Formula; Space group; Case; Method; Remark; E_surf [J/m^2]
AlMnCrTi (110); F-43m; 4.2 Å film; MACE-MPA-0 (machine-learned potential); -; 1.90
Hf2PdCu2; P4/mbm; (100) surface, 10.2 Å film; r²SCAN; -; 2.00
MnNi5; P-62m; (10-10) surface, 11.1 Å film; r²SCAN; -; 2.50
InSbTe2 (10-10); R-3m; 3.8 Å film; HSE06; doubtful: it includes the strain energy of another functional's geometry; 0.27
InGa2As2Sb; Imm2; (100) surface, 4.2 Å film; r²SCAN; -; 0.44
Fe2TiZr (110); P4/mmm; 8.5 Å film; HSE06; doubtful: it includes the strain energy of another functional's geometry; 2.81
VMnRbBr6 (11-20); P312; 13.3 Å film; PET-OMat-S (machine-learned potential); -; 0.08
MgCdSeTe; Cc; (010) surface, 17.6 Å film; PBEsol; -; 0.34